Relaxed structures from a DFT study of Sn on Si's site at the C core of the basal 90° Shockley partial in SiC (P63mc)

They can include metastable forms and reference structures, such as a clean host or a free molecule. Learned potentials proposed many of the starting structures, and made any amorphous part.

The defect in the dipole's cell (C448Si447Sn, charge -2), relaxed in r2SCAN:
896
Lattice="19.5304 -20.1947 -1.4829 17.7455 20.1947 1.5496 0 0 12.3107" pbc="T T T"
C 7.009 -2.99 -0.085
Si 5.332 -2.256 -0.098
C 19.112 -17.968 -0.009
Si 20.905 -17.344 -0.018
C 15.696 -15.424 0.01
C 20.989 -15.449 0.001
Si 17.465 -14.803 0.009
Si 22.779 -14.823 0.003
C 17.503 -12.907 0.022
C 22.818 -12.918 0.024
Si 15.737 -12.28 0.025
Si 21.044 -12.284 0.024
Si 26.389 -12.3 0.044
C 10.429 -10.424 0.028
C 15.738 -10.398 0.037
C 21.054 -10.389 0.038
C 26.399 -10.385 0.048
Si 13.963 -9.785 0.038
Si 19.273 -9.759 0.04
Si 24.62 -9.736 0.045
C 8.647 -7.961 0.005
Si 10.42 -7.367 0.038
C 31.817 -5.311 0.042
Si 6.933 -4.863 -0.033
Si 28.182 -4.548 0.046
C 33.746 -2.809 0.02
C 28.173 -2.583 0.034
Si 31.973 -2.139 0.02
C 13.941 -7.904 0.051
C 19.251 -7.863 0.054
C 24.616 -7.823 0.053
C 29.974 -7.813 0.054
Si 15.698 -7.264 0.055
Si 21.023 -7.226 0.055
Si 26.401 -7.16 0.055
C 10.41 -5.516 0.06
C 15.646 -5.382 0.073
C 20.967 -5.338 0.067
C 26.385 -5.246 0.061
Si 12.138 -4.826 0.077
Si 17.395 -4.73 0.074
Si 22.739 -4.684 0.067
C 12.081 -2.94 0.123
C 17.281 -2.838 0.088
C 22.614 -2.797 0.078
Si 10.307 -2.433 0.137
Si 15.491 -2.224 0.104
Si 20.793 -2.183 0.08
Si 26.21 -2.049 0.076
C 15.287 -0.335 0.116
C 20.558 -0.303 0.086
C 25.783 -0.222 0.127
Si 18.768 0.322 0.092
Si 24.025 0.36 0.095
Si 13.478 0.277 0.163
C 9.83 -0.63 0.334
C 8.28 -0.579 1.097
Si 7.88 -2.407 1.443
C 2.935 -0.319 1.428
Si 4.758 0.292 1.374
C 4.942 2.185 1.439
Si 6.78 2.77 1.443
Si 18.248 -17.333 1.533
C 23.661 -15.468 1.538
C 18.335 -15.44 1.545
Si 20.113 -14.811 1.543
Si 7.766 -7.362 1.538
C 7.777 -5.504 1.521
C 4.437 -2.88 1.453
Si 2.714 -2.215 1.462
C 34.897 -0.29 1.54
C 29.665 -0.183 1.496
Si 36.69 0.334 1.532
Si 31.424 0.383 1.53
C 31.597 2.276 1.549
Si 33.362 2.879 1.55
C 6.823 4.682 1.496
C 12.207 9.79 1.55
Si 10.43 10.455 1.543
C 15.801 12.313 1.535
C 21.099 12.279 1.535
Si 17.584 12.933 1.532
Si 22.871 12.879 1.536
Si 12.242 12.987 1.535
C 17.646 14.825 1.516
C 22.907 14.757 1.514
Si 14.101 15.492 1.519
Si 19.435 15.451 1.508
C 19.558 17.348 1.481
Si 17.814 17.997 1.489
Si 14.834 -14.782 1.552
C 14.861 -12.895 1.562
C 20.155 -12.911 1.56
C 25.491 -12.938 1.577
Si 13.092 -12.281 1.564
Si 18.385 -12.283 1.563
Si 23.714 -12.288 1.568
C 13.089 -10.41 1.574
C 18.39 -10.394 1.577
C 23.727 -10.384 1.58
Si 11.313 -9.817 1.57
Si 16.614 -9.768 1.579
Si 21.943 -9.749 1.58
Si 27.291 -9.731 1.59
C 11.302 -7.952 1.577
C 16.589 -7.877 1.593
C 21.928 -7.848 1.592
C 27.297 -7.807 1.593
Si 13.053 -7.304 1.592
Si 18.353 -7.243 1.595
Si 23.708 -7.199 1.594
Si 29.08 -7.151 1.591
C 13.019 -5.427 1.615
C 18.295 -5.357 1.61
C 23.664 -5.306 1.603
C 29.095 -5.223 1.586
Si 9.539 -4.926 1.601
Si 14.761 -4.765 1.619
Si 20.055 -4.711 1.609
Si 25.446 -4.63 1.603
Si 30.927 -4.645 1.58
C 14.672 -2.882 1.645
C 19.932 -2.821 1.62
C 31.01 -2.754 1.565
C 25.344 -2.742 1.615
Si 18.129 -2.202 1.628
Si 34.674 -2.181 1.555
Si 23.484 -2.145 1.617
Si 29.213 -2.019 1.558
C 17.92 -0.317 1.637
C 23.182 -0.277 1.631
Si 21.405 0.336 1.625
C 15.936 2.203 1.63
C 21.241 2.23 1.61
C 10.495 2.3 1.618
C 26.429 2.382 1.599
Si 12.317 2.83 1.625
Si 17.702 2.838 1.616
Si 22.989 2.868 1.604
Si 28.167 3.001 1.559
C 12.252 4.717 1.593
C 17.613 4.729 1.594
C 22.919 4.758 1.588
C 28.181 4.862 1.565
Si 8.624 5.313 1.555
Si 14.032 5.356 1.591
Si 19.382 5.363 1.588
Si 24.669 5.416 1.583
Si 29.948 5.439 1.565
C 8.636 7.239 1.552
C 13.998 7.258 1.571
C 19.339 7.258 1.572
C 24.642 7.293 1.574
C 29.956 7.315 1.573
Si 12.207 7.881 1.565
Si 17.561 7.881 1.57
Si 22.871 7.885 1.571
Si 28.18 7.908 1.573
C 17.55 9.772 1.554
C 22.856 9.76 1.559
Si 15.777 10.413 1.55
Si 21.089 10.391 1.553
Si 26.398 10.368 1.566
C 9.552 -3.092 1.668
Si 12.901 -2.291 1.667
C 12.781 -0.431 1.733
Si 16.119 0.308 1.658
Si 26.644 0.511 1.684
Sn 10.742 0.218 1.961
Si 7.482 0.196 2.771
C 5.615 -0.364 2.885
Si 6.93 -4.868 3.046
C 7.003 -2.995 2.997
Si 5.329 -2.26 2.981
Si 2.076 0.321 2.977
Si 28.801 0.531 3.02
C 7.691 2.106 2.975
C 2.247 2.214 2.998
Si 4.058 2.828 2.986
Si 5.932 5.34 3.037
Si 22.069 15.417 3.045
C 16.903 17.364 3.033
C 19.112 -17.968 3.068
Si 20.904 -17.345 3.059
C 15.696 -15.424 3.088
C 20.989 -15.449 3.078
Si 17.465 -14.803 3.087
Si 22.778 -14.823 3.08
C 17.503 -12.907 3.1
C 22.818 -12.918 3.102
Si 15.737 -12.28 3.103
Si 21.043 -12.284 3.102
Si 26.388 -12.299 3.124
C 10.429 -10.424 3.106
C 15.738 -10.398 3.115
C 21.054 -10.389 3.116
C 26.399 -10.385 3.126
Si 13.963 -9.785 3.115
Si 19.273 -9.759 3.118
Si 24.62 -9.736 3.122
C 8.646 -7.962 3.083
C 13.941 -7.904 3.129
C 19.251 -7.863 3.132
C 24.616 -7.823 3.131
C 29.974 -7.813 3.131
Si 10.419 -7.368 3.115
Si 15.698 -7.264 3.136
Si 21.023 -7.226 3.133
Si 26.401 -7.16 3.133
C 10.408 -5.517 3.14
C 20.967 -5.338 3.145
C 31.817 -5.311 3.12
C 26.385 -5.246 3.138
Si 22.739 -4.684 3.145
Si 28.182 -4.548 3.124
C 33.746 -2.809 3.098
C 28.173 -2.583 3.112
Si 31.973 -2.139 3.098
C 32.265 -0.259 3.073
Si 34.046 0.349 3.079
C 34.216 2.241 3.086
C 23.858 2.257 3.145
C 29.012 2.398 3.09
Si 9.531 2.758 3.14
Si 20.356 2.849 3.148
Si 25.574 2.947 3.138
Si 30.765 2.932 3.09
C 9.519 4.673 3.125
C 14.936 4.717 3.135
C 20.273 4.738 3.13
C 25.546 4.822 3.123
C 30.818 4.814 3.102
Si 11.323 5.321 3.126
Si 16.713 5.356 3.13
Si 22.034 5.375 3.125
Si 27.303 5.451 3.108
C 11.311 7.239 3.106
C 16.672 7.256 3.111
C 21.994 7.264 3.111
C 27.295 7.319 3.111
Si 9.53 7.884 3.093
Si 14.888 7.883 3.109
Si 20.222 7.879 3.109
Si 25.521 7.899 3.111
C 9.537 9.802 3.082
C 14.883 9.78 3.093
C 20.207 9.765 3.094
C 25.51 9.764 3.105
Si 13.106 10.428 3.088
Si 18.439 10.403 3.09
Si 23.738 10.376 3.096
C 13.128 12.336 3.075
C 18.457 12.299 3.073
C 23.738 12.252 3.079
Si 20.234 12.915 3.07
Si 14.92 12.951 3.072
C 14.979 14.844 3.059
C 20.289 14.805 3.051
Si 16.779 15.468 3.052
C 15.646 -5.382 3.156
Si 12.134 -4.824 3.157
Si 17.395 -4.73 3.154
C 12.071 -2.93 3.2
C 17.282 -2.838 3.17
C 22.614 -2.797 3.156
Si 15.493 -2.223 3.186
Si 20.793 -2.183 3.159
Si 26.21 -2.049 3.154
C 15.293 -0.334 3.223
C 20.559 -0.303 3.166
C 25.783 -0.222 3.205
Si 18.768 0.322 3.174
Si 24.025 0.36 3.173
C 13.24 2.174 3.178
C 18.599 2.216 3.157
Si 15.021 2.823 3.164
Si 10.292 -2.447 3.265
Si 13.487 0.276 3.265
C 9.798 -0.661 3.704
C 8.263 -0.591 4.223
C 4.435 -2.881 4.533
Si 7.861 -2.424 4.539
Si 2.712 -2.216 4.54
C 2.934 -0.319 4.506
Si 4.756 0.29 4.456
C 4.941 2.183 4.517
Si 6.779 2.77 4.524
Si 18.248 -17.333 4.61
C 23.66 -15.469 4.615
C 18.335 -15.44 4.623
Si 14.834 -14.782 4.629
Si 20.113 -14.811 4.621
C 14.861 -12.896 4.64
C 20.155 -12.911 4.638
Si 13.092 -12.281 4.642
Si 18.385 -12.283 4.641
Si 23.713 -12.288 4.646
Si 11.313 -9.817 4.647
Si 7.762 -7.368 4.617
C 7.769 -5.514 4.602
C 31.01 -2.754 4.643
Si 34.674 -2.181 4.632
Si 29.213 -2.019 4.636
C 34.897 -0.29 4.617
C 29.665 -0.182 4.573
Si 36.69 0.333 4.61
Si 31.425 0.383 4.608
C 31.597 2.276 4.627
Si 33.362 2.879 4.627
Si 28.167 3.002 4.637
C 6.821 4.682 4.575
C 28.181 4.863 4.643
Si 8.621 5.314 4.643
Si 29.948 5.439 4.643
C 8.634 7.239 4.634
C 13.992 7.246 4.648
C 19.339 7.258 4.65
Si 12.205 7.878 4.644
Si 17.561 7.881 4.648
Si 22.871 7.884 4.648
C 12.207 9.788 4.628
C 17.55 9.772 4.632
C 22.855 9.759 4.636
Si 15.778 10.413 4.629
Si 21.089 10.391 4.63
Si 26.397 10.368 4.643
Si 10.43 10.455 4.621
C 15.801 12.313 4.614
C 21.098 12.278 4.613
Si 17.584 12.933 4.61
Si 22.869 12.877 4.613
Si 12.243 12.987 4.612
C 17.646 14.824 4.593
C 22.905 14.755 4.592
Si 14.101 15.492 4.596
Si 19.435 15.45 4.586
C 19.558 17.348 4.558
Si 17.814 17.997 4.567
C 18.017 19.892 4.55
C 25.489 -12.938 4.654
C 13.089 -10.411 4.651
C 18.39 -10.394 4.655
C 23.727 -10.384 4.658
Si 16.614 -9.768 4.657
Si 21.943 -9.749 4.658
Si 27.292 -9.732 4.668
C 11.302 -7.953 4.655
C 16.589 -7.878 4.672
C 21.928 -7.848 4.67
C 27.298 -7.808 4.671
Si 13.053 -7.304 4.668
Si 18.353 -7.243 4.674
Si 23.708 -7.199 4.672
Si 29.08 -7.151 4.669
C 13.016 -5.426 4.691
C 18.295 -5.356 4.689
C 23.664 -5.307 4.681
C 29.095 -5.223 4.664
Si 9.531 -4.947 4.688
Si 14.751 -4.755 4.695
Si 20.055 -4.711 4.687
Si 25.446 -4.63 4.681
Si 30.927 -4.645 4.657
C 14.648 -2.86 4.721
C 19.932 -2.821 4.699
C 25.344 -2.742 4.693
Si 12.863 -2.261 4.746
Si 18.13 -2.201 4.709
Si 23.484 -2.145 4.695
C 17.923 -0.315 4.721
C 23.183 -0.277 4.71
Si 16.125 0.31 4.746
Si 21.406 0.336 4.704
C 10.506 2.091 4.716
C 15.935 2.205 4.709
C 21.241 2.23 4.688
C 26.429 2.382 4.677
Si 12.303 2.774 4.71
Si 17.701 2.839 4.694
Si 22.989 2.868 4.682
C 12.235 4.679 4.67
C 17.613 4.729 4.672
C 22.919 4.758 4.666
Si 14.021 5.338 4.669
Si 19.382 5.363 4.666
Si 24.669 5.416 4.661
C 24.642 7.293 4.651
C 29.956 7.315 4.651
Si 28.18 7.908 4.651
C 9.528 -3.128 4.766
C 12.577 -0.373 4.815
Si 26.645 0.511 4.761
Si 10.696 0.185 5.015
Si 7.472 0.194 5.843
C 5.609 -0.365 5.969
C 19.111 -17.968 6.146
Si 20.904 -17.344 6.137
Si 6.927 -4.87 6.129
C 6.994 -2.999 6.087
Si 5.323 -2.261 6.064
Si 2.074 0.321 6.055
Si 28.802 0.531 6.097
C 7.682 2.101 6.051
C 2.246 2.214 6.075
Si 4.057 2.828 6.064
Si 5.93 5.339 6.114
Si 20.233 12.914 6.148
C 14.979 14.843 6.137
C 20.288 14.804 6.129
Si 22.068 15.415 6.123
Si 16.779 15.468 6.13
C 16.903 17.363 6.111
C 15.696 -15.424 6.166
C 20.988 -15.449 6.156
Si 17.465 -14.803 6.165
Si 22.777 -14.823 6.158
C 17.503 -12.907 6.178
C 22.817 -12.918 6.179
Si 15.737 -12.28 6.181
Si 21.043 -12.283 6.18
Si 26.389 -12.303 6.2
C 10.429 -10.425 6.183
C 15.738 -10.398 6.193
C 21.054 -10.389 6.194
C 26.4 -10.388 6.204
Si 13.963 -9.785 6.193
Si 19.273 -9.759 6.196
Si 24.62 -9.737 6.2
C 8.647 -7.963 6.161
C 13.941 -7.903 6.206
C 19.251 -7.863 6.21
C 24.617 -7.824 6.209
C 29.974 -7.813 6.209
Si 10.421 -7.372 6.195
Si 15.696 -7.261 6.212
Si 21.023 -7.226 6.211
Si 26.401 -7.16 6.21
C 10.412 -5.524 6.219
C 15.642 -5.376 6.23
C 20.967 -5.338 6.223
C 31.817 -5.311 6.197
C 26.385 -5.246 6.216
Si 12.135 -4.824 6.234
Si 17.392 -4.727 6.23
Si 22.739 -4.684 6.223
Si 28.182 -4.548 6.202
C 17.273 -2.835 6.245
C 22.615 -2.797 6.234
C 33.746 -2.809 6.175
C 28.174 -2.583 6.19
Si 20.794 -2.183 6.238
Si 31.973 -2.139 6.176
Si 26.21 -2.049 6.232
C 20.56 -0.302 6.245
C 32.266 -0.259 6.15
Si 34.046 0.348 6.156
C 18.6 2.217 6.235
C 34.216 2.241 6.164
C 23.858 2.257 6.222
C 29.013 2.398 6.168
Si 9.54 2.698 6.213
Si 15.018 2.821 6.244
Si 20.357 2.849 6.225
Si 25.575 2.947 6.215
Si 30.765 2.932 6.168
C 9.526 4.635 6.191
C 14.933 4.714 6.213
C 20.273 4.738 6.207
C 25.546 4.822 6.201
C 30.818 4.814 6.179
Si 11.319 5.304 6.202
Si 16.71 5.355 6.207
Si 22.034 5.375 6.203
Si 27.303 5.451 6.186
C 11.31 7.229 6.183
C 16.67 7.254 6.189
C 21.995 7.264 6.189
C 27.295 7.319 6.188
Si 9.531 7.882 6.171
Si 14.886 7.878 6.186
Si 20.222 7.879 6.187
Si 25.521 7.899 6.189
C 9.538 9.801 6.16
C 14.882 9.776 6.17
C 20.207 9.764 6.172
C 25.51 9.764 6.182
Si 13.106 10.427 6.165
Si 18.439 10.403 6.168
Si 23.737 10.374 6.173
C 23.735 12.248 6.157
C 13.128 12.335 6.153
C 18.457 12.298 6.151
Si 14.92 12.951 6.15
C 12.075 -2.934 6.276
Si 10.307 -2.417 6.312
Si 15.48 -2.219 6.261
C 15.251 -0.333 6.286
C 25.784 -0.222 6.282
Si 13.427 0.281 6.335
Si 18.77 0.323 6.253
Si 24.026 0.36 6.251
C 13.242 2.174 6.262
C 9.88 -0.58 6.634
C 8.295 -0.566 7.271
Si 4.753 0.291 7.533
C 4.431 -2.881 7.614
Si 7.882 -2.403 7.604
Si 2.71 -2.215 7.619
C 2.931 -0.319 7.585
C 4.939 2.184 7.594
Si 6.777 2.77 7.598
C 19.557 17.347 7.637
Si 17.813 17.996 7.644
C 18.016 19.892 7.628
Si 18.248 -17.333 7.688
C 23.66 -15.468 7.692
C 18.335 -15.44 7.7
Si 14.834 -14.782 7.707
Si 20.113 -14.811 7.699
C 14.861 -12.896 7.718
C 20.155 -12.911 7.716
C 25.489 -12.938 7.731
Si 13.092 -12.282 7.719
Si 18.384 -12.283 7.719
Si 23.713 -12.288 7.723
C 13.09 -10.412 7.729
C 18.39 -10.394 7.732
C 23.727 -10.384 7.735
Si 11.314 -9.819 7.725
Si 16.614 -9.767 7.734
Si 21.943 -9.749 7.735
Si 27.292 -9.732 7.745
C 11.304 -7.957 7.733
C 16.588 -7.876 7.748
C 21.929 -7.848 7.747
C 27.298 -7.808 7.748
Si 7.766 -7.364 7.694
Si 13.053 -7.304 7.746
Si 23.708 -7.2 7.749
Si 29.08 -7.151 7.747
C 7.777 -5.507 7.679
C 29.095 -5.223 7.741
Si 30.927 -4.645 7.735
C 31.01 -2.754 7.72
Si 34.674 -2.181 7.71
Si 29.214 -2.019 7.713
C 34.897 -0.29 7.695
C 29.666 -0.183 7.651
Si 36.689 0.333 7.687
Si 31.425 0.383 7.686
C 31.597 2.276 7.704
Si 33.362 2.879 7.705
Si 28.167 3.001 7.714
C 6.821 4.681 7.651
C 12.235 4.677 7.749
C 17.612 4.728 7.749
C 22.919 4.758 7.744
C 28.181 4.863 7.721
Si 8.626 5.297 7.713
Si 14.02 5.336 7.747
Si 19.381 5.363 7.744
Si 24.669 5.416 7.739
Si 29.949 5.439 7.72
C 8.637 7.229 7.707
C 13.991 7.244 7.727
C 19.338 7.257 7.728
C 24.642 7.293 7.729
C 29.956 7.315 7.729
Si 12.204 7.874 7.72
Si 17.56 7.88 7.725
Si 22.871 7.884 7.726
Si 28.18 7.908 7.728
C 12.207 9.786 7.705
C 17.55 9.772 7.709
C 22.855 9.759 7.714
Si 15.777 10.411 7.706
Si 21.089 10.39 7.708
Si 26.397 10.367 7.721
Si 10.431 10.455 7.698
C 15.801 12.312 7.691
C 21.097 12.278 7.691
Si 17.584 12.933 7.687
Si 22.869 12.876 7.692
Si 12.243 12.987 7.69
C 17.646 14.824 7.671
C 22.902 14.753 7.671
Si 14.101 15.492 7.674
Si 19.434 15.45 7.664
Si 18.352 -7.242 7.75
C 13.017 -5.428 7.768
C 18.293 -5.355 7.765
C 23.665 -5.307 7.759
Si 9.54 -4.931 7.756
Si 14.75 -4.754 7.773
Si 20.054 -4.711 7.764
Si 25.447 -4.63 7.759
C 9.55 -3.099 7.821
C 14.647 -2.86 7.799
C 19.929 -2.82 7.775
C 25.344 -2.742 7.771
Si 12.863 -2.262 7.824
Si 18.124 -2.2 7.784
Si 23.485 -2.145 7.773
C 17.91 -0.315 7.793
C 23.185 -0.277 7.787
Si 16.103 0.309 7.815
Si 21.409 0.337 7.781
Si 26.645 0.511 7.839
C 10.507 2.088 7.798
C 15.933 2.204 7.786
C 21.242 2.23 7.765
C 26.429 2.382 7.755
Si 12.302 2.773 7.791
Si 17.7 2.838 7.772
Si 22.989 2.869 7.759
C 12.574 -0.376 7.902
Si 10.703 0.185 8.053
Si 7.484 0.203 8.906
C 5.615 -0.362 9.04
Si 5.33 -2.258 9.137
Si 2.073 0.321 9.133
C 7.683 2.106 9.126
Si 4.056 2.829 9.141
C 19.112 -17.968 9.224
Si 20.904 -17.344 9.215
C 15.696 -15.424 9.244
C 20.989 -15.449 9.234
Si 17.465 -14.803 9.242
Si 22.778 -14.823 9.236
C 8.648 -7.963 9.239
Si 6.932 -4.863 9.202
C 7.005 -2.989 9.154
C 32.265 -0.259 9.228
Si 34.046 0.348 9.234
Si 28.802 0.531 9.174
C 2.246 2.214 9.153
C 34.216 2.241 9.242
C 29.013 2.398 9.245
Si 30.765 2.932 9.246
Si 5.93 5.34 9.191
Si 9.531 7.882 9.245
C 9.538 9.801 9.236
C 14.882 9.776 9.247
C 20.207 9.764 9.25
Si 13.106 10.427 9.242
Si 18.439 10.403 9.245
C 13.128 12.335 9.23
C 18.457 12.298 9.229
C 23.738 12.251 9.235
Si 20.233 12.914 9.226
Si 14.92 12.951 9.227
C 14.979 14.843 9.214
C 20.288 14.804 9.207
Si 22.066 15.415 9.202
Si 16.779 15.468 9.208
C 16.902 17.363 9.189
C 17.503 -12.907 9.256
C 22.818 -12.917 9.257
Si 15.737 -12.28 9.258
Si 21.043 -12.283 9.258
Si 26.388 -12.3 9.276
C 10.429 -10.425 9.261
C 15.738 -10.398 9.27
C 21.054 -10.389 9.271
C 26.399 -10.385 9.281
Si 13.963 -9.785 9.271
Si 19.273 -9.759 9.273
Si 24.62 -9.736 9.277
C 13.941 -7.904 9.283
C 19.251 -7.863 9.287
C 24.617 -7.823 9.286
C 29.974 -7.813 9.286
Si 10.421 -7.37 9.27
Si 15.696 -7.261 9.289
Si 21.023 -7.226 9.288
Si 26.401 -7.16 9.288
C 10.413 -5.521 9.29
C 15.643 -5.377 9.308
C 20.967 -5.338 9.3
C 31.817 -5.311 9.275
C 26.385 -5.246 9.294
Si 12.137 -4.824 9.311
Si 17.392 -4.728 9.307
Si 22.739 -4.684 9.3
Si 28.182 -4.548 9.279
C 17.273 -2.835 9.323
C 22.614 -2.797 9.31
C 33.746 -2.81 9.253
C 28.174 -2.583 9.267
Si 15.48 -2.219 9.339
Si 20.793 -2.183 9.313
Si 31.973 -2.139 9.253
Si 26.21 -2.049 9.31
C 20.559 -0.302 9.318
Si 18.768 0.322 9.324
Si 24.026 0.36 9.329
C 13.242 2.173 9.341
C 18.6 2.216 9.311
C 23.858 2.257 9.3
Si 9.54 2.699 9.288
Si 15.018 2.82 9.322
Si 20.357 2.849 9.302
Si 25.575 2.947 9.293
C 9.526 4.636 9.268
C 14.933 4.714 9.29
C 20.273 4.738 9.285
C 25.546 4.822 9.278
C 30.818 4.814 9.257
Si 11.32 5.305 9.28
Si 16.71 5.355 9.284
Si 22.034 5.375 9.28
Si 27.303 5.451 9.263
C 11.31 7.229 9.261
C 16.67 7.254 9.266
C 21.995 7.264 9.267
C 27.295 7.319 9.266
Si 14.886 7.878 9.263
Si 20.222 7.879 9.264
Si 25.521 7.899 9.267
C 25.51 9.764 9.26
Si 23.738 10.375 9.251
C 12.08 -2.937 9.355
Si 10.315 -2.416 9.383
C 15.251 -0.333 9.364
C 25.784 -0.222 9.36
Si 13.425 0.279 9.415
C 9.889 -0.58 9.67
C 8.297 -0.566 10.331
Si 4.755 0.293 10.607
C 4.436 -2.88 10.688
Si 7.889 -2.401 10.675
Si 2.713 -2.215 10.695
C 2.933 -0.318 10.66
C 29.665 -0.182 10.729
C 4.94 2.186 10.67
Si 6.777 2.773 10.674
C 6.821 4.685 10.727
C 17.646 14.824 10.749
C 22.906 14.756 10.748
Si 19.434 15.45 10.742
C 19.556 17.347 10.715
Si 17.812 17.997 10.723
C 18.015 19.892 10.706
Si 18.248 -17.333 10.766
C 23.661 -15.468 10.77
C 18.335 -15.44 10.778
Si 14.834 -14.782 10.785
Si 20.113 -14.811 10.777
C 14.861 -12.895 10.795
C 20.155 -12.911 10.793
C 25.491 -12.938 10.809
Si 13.092 -12.281 10.797
Si 18.385 -12.283 10.796
Si 23.714 -12.288 10.801
C 13.089 -10.411 10.806
C 18.39 -10.394 10.81
C 23.727 -10.384 10.813
Si 11.313 -9.817 10.803
Si 16.614 -9.768 10.811
Si 21.943 -9.749 10.813
Si 27.291 -9.731 10.823
C 11.302 -7.953 10.811
C 16.589 -7.878 10.825
C 21.928 -7.848 10.825
C 27.297 -7.807 10.826
Si 7.766 -7.364 10.771
Si 13.054 -7.305 10.824
Si 18.353 -7.243 10.828
Si 23.708 -7.199 10.827
Si 29.08 -7.151 10.824
C 7.777 -5.508 10.754
C 13.018 -5.429 10.846
C 18.294 -5.356 10.842
C 23.664 -5.306 10.836
C 29.095 -5.223 10.819
Si 9.54 -4.936 10.827
Si 20.055 -4.711 10.841
Si 25.446 -4.63 10.836
Si 30.927 -4.645 10.812
C 31.01 -2.754 10.798
C 25.344 -2.742 10.848
Si 34.674 -2.181 10.788
Si 29.213 -2.019 10.791
C 34.897 -0.29 10.773
Si 36.689 0.334 10.766
Si 31.425 0.383 10.763
C 21.241 2.23 10.843
C 31.597 2.276 10.782
C 26.429 2.382 10.833
Si 17.701 2.838 10.848
Si 22.989 2.868 10.837
Si 33.362 2.879 10.783
Si 28.167 3.001 10.792
C 12.236 4.68 10.828
C 17.614 4.729 10.826
C 22.919 4.758 10.821
C 28.181 4.862 10.798
Si 8.623 5.313 10.782
Si 14.021 5.338 10.824
Si 19.382 5.363 10.821
Si 24.669 5.416 10.816
Si 29.948 5.439 10.798
C 8.635 7.239 10.781
C 13.992 7.246 10.805
C 19.339 7.258 10.805
C 24.642 7.293 10.807
C 29.956 7.315 10.806
Si 12.205 7.878 10.796
Si 17.561 7.881 10.802
Si 22.871 7.885 10.804
Si 28.18 7.908 10.806
C 12.207 9.788 10.782
C 17.55 9.772 10.787
C 22.855 9.76 10.792
Si 15.777 10.413 10.782
Si 21.089 10.391 10.786
Si 26.398 10.367 10.799
Si 10.43 10.455 10.775
C 15.801 12.313 10.768
C 21.099 12.279 10.768
Si 17.584 12.933 10.765
Si 22.87 12.879 10.769
Si 12.243 12.987 10.767
Si 14.101 15.492 10.751
Si 14.752 -4.756 10.852
C 9.552 -3.112 10.884
C 14.649 -2.862 10.878
C 19.931 -2.821 10.852
Si 12.865 -2.262 10.904
Si 18.129 -2.201 10.859
Si 23.484 -2.145 10.85
C 17.921 -0.316 10.865
C 23.183 -0.277 10.864
Si 16.121 0.309 10.883
Si 21.406 0.336 10.857
Si 26.644 0.511 10.918
C 10.503 2.092 10.875
C 15.936 2.204 10.862
Si 12.301 2.773 10.868
C 12.575 -0.375 10.985
Si 10.685 0.182 11.106
Si 7.485 0.207 11.98
C 5.613 -0.359 12.115
Si 2.076 0.321 12.21
C 7.687 2.113 12.202
C 2.247 2.214 12.231
Si 4.058 2.829 12.219
C 32.265 -0.259 12.306
Si 34.046 0.348 12.312
Si 28.801 0.531 12.252
C 34.216 2.241 12.32
C 29.012 2.398 12.323
Si 9.534 2.751 12.346
Si 30.765 2.932 12.324
C 9.521 4.669 12.332
C 30.818 4.814 12.335
Si 5.932 5.34 12.269
Si 27.303 5.451 12.341
C 11.312 7.239 12.337
C 16.672 7.256 12.344
C 21.995 7.264 12.345
C 27.295 7.318 12.344
Si 9.53 7.884 12.322
Si 14.888 7.883 12.339
Si 20.222 7.88 12.342
Si 25.521 7.899 12.344
C 9.537 9.803 12.314
C 14.883 9.78 12.324
C 20.207 9.765 12.327
C 25.511 9.764 12.338
Si 13.106 10.428 12.319
Si 18.439 10.403 12.323
Si 23.738 10.376 12.329
C 13.128 12.336 12.308
C 18.458 12.299 12.306
C 23.738 12.251 12.312
Si 20.234 12.915 12.304
Si 14.92 12.951 12.305
C 14.979 14.844 12.292
C 20.289 14.805 12.284
Si 22.069 15.417 12.278
Si 16.779 15.468 12.285
C 16.902 17.364 12.267
C 13.244 2.176 12.419
C 18.599 2.216 12.389
C 23.858 2.257 12.378
Si 15.022 2.824 12.398
Si 20.357 2.849 12.38
Si 25.574 2.947 12.371
C 14.937 4.718 12.368
C 20.273 4.738 12.362
C 25.546 4.822 12.356
Si 11.322 5.322 12.354
Si 16.713 5.357 12.361
Si 22.034 5.375 12.358
C 18.016 19.892 13.783
